Calculated properties

bare Cu(111), O atom (in C11H10Co2O5; bonded to C; O-C 1.14 Å) of the adsorbed product of the step CCTBA → CO* + C11H10Co2O5* (CCTBA dissociates at its Co-C bond), coverage 1.14 per nm²
functional: PBEsol ΔSCF on r2SCAN+rVV10 geometries
remark: not checked against measurements; the product may have lower forms; a charge-transfer final state, so the main line may lie higher
ΔE_B(O 1s) + Φ(adsorbate-free surface), relative to gaseous Co2(CO)6(HC≡CtBu), O bonded to C: -1.51 eV

baddeleyite (ZrO2), aluminum replacing zirconium paired with carbon replacing oxygen, charge +3, on the O site with 3 Zr at 2.05 to 2.16 Å, atom: O with 1 C at 1.27 Å and 2 Zr at 2.18 to 2.37 Å, 1.3 Å from the defect
functional: HSE06 ΔSCF on r2SCAN geometries
remark: such values missed their lab check
ΔE_B(O 1s) relative to the same site in the perfect lattice: 3.48 eV
O 1s core-level binding energy shift relative to the average over O sites in the perfect crystal: 3.23 eV